Q: What does DFT-r2SCAN give for C1 S1 Zr4 (space group C2/m)?
A: The σ_abs/V for a small spherical nanoparticle in water at λ = 400–700 nm is 16 μm²/μm³ and the σ_abs/V for a small spherical nanoparticle in water at λ = 700–1350 nm is 5.3 μm²/μm³.

Task: estimate the DFT-r2SCAN result for ScGe (space group Cmcm).
Answer: single-crystal elastic constant C11 163 GPa, single-crystal elastic constant C12 55.5 GPa, single-crystal elastic constant C13 70.4 GPa, single-crystal elastic constant C22 156 GPa, single-crystal elastic constant C23 59.4 GPa and single-crystal elastic constant C33 166 GPa

Task: estimate the DFT-r2SCAN result for Ti4NbC4 (space group I4/m).
Answer: mean imaginary dielectric constant ε₂ due to interband transitions at wavelengths of 800 to 2500 nm 25

Task: estimate the DFT-HSE06 result for Mo1 Nb1 O6 Sr2 (space group P2_1/c).
Answer: calculated band gap Eg 1.44 eV

Q: What does DFT-r2SCAN give for Al1 Ir4 Sc2 Si3 (space group P-4m2)?
A: The 3d orbital population per Sc atom (occupied states) is 1.7, the occupied Sc 3d band centre relative to EF is -2.30 eV, the 5d orbital population per Ir atom (occupied states) is 8.2, the occupied Ir 5d band centre relative to EF is -3.47 eV, the 3p orbital population per Al atom (occupied states) is 2.2 and the occupied Al 3p band centre relative to EF is -4.32 eV.

Task: estimate the DFT-r2SCAN result for Al1 Au1 Pt2 (space group P4/mmm).
Answer: volume 15.3 Å³/atom

Task: estimate the r2SCAN+U result for monoclinic TmNiO3.
Answer: ΔEf -2.58 eV atom⁻¹

Q: What does DFT-r2SCAN give for Nb1 Ta2 W1 (space group P4/mmm)?
A: The single-crystal elastic constant C11 is 305 GPa, the single-crystal elastic constant C12 is 187 GPa, the single-crystal elastic constant C13 is 167 GPa, the single-crystal elastic constant C33 is 300 GPa, the single-crystal elastic constant C44 is 47.2 GPa and the single-crystal elastic constant C66 is 36.8 GPa.

Q: What does r2SCAN+rVV10 give for C5H9CdClN2S3 (space group P-1)?
A: The electric field gradient Vzz at Cd is 2.78 ×10²¹ V/m², the (Vxx − Vyy)/Vzz at the Cd site is 0.80, the electric field gradient Vzz at Cl is -6.39 ×10²¹ V/m², the (Vxx − Vyy)/Vzz at the Cl site is 0.38, the abs(CQ) for Cl is 12.6 MHz and the highest Cl NQR frequency is 6.46 MHz.

Task: estimate the DFT-r2SCAN result for Cu2 Lu2 O2 S1 Se1 (space group P4mm).
Answer: mh* (ab plane) 0.69 m₀ and hole effective mass along [001] 4.0 m₀

Task: estimate the DFT-r2SCAN result for Cl1 Hg1 La1 O2 (space group P2_1/m).
Answer: ΔEf -2.25 eV atom⁻¹

As measured, CsBr (CsCl structure, Pm-3m) has a density of 4.45 g/cm³ (293 K, X-ray). As measured, CsBr (CsCl type, Pm-3m) has a bulk modulus of 15.5 GPa (mean cation polyhedral modulus, equals crystal's by symmetry). As measured, CsBr (Pm-3m) has a Young's modulus of 22.7 GPa (polycrystal, 260 K, Hill average computed from single-crystal elastic constants) and a Poisson's ratio of 0.259 (polycrystal, 300 K, Hill average computed from single-crystal elastic constants). As measured, CsBr (cubic, Pm-3m) has a shear modulus of 8.8 GPa (polycrystal, 293 K).
Q: What does r2SCAN+rVV10 give for B1 CsBr?
A: The shear modulus G is 5.6 GPa, the tensile modulus is 14.7 GPa, the Poisson ratio is 0.32, the volumetric mass density is 3.75 g cm⁻³, the bulk modulus under hydrostatic loading is 13.9 GPa and the elastic anisotropy (universal index) is 6.5.